{"compound": "ordered Mg0.75Zn0.25Te", "space_group": "P-43m", "method": "DD-RSH-CAM", "calculated band gap by DD-RSH-CAM [eV]": 3.47}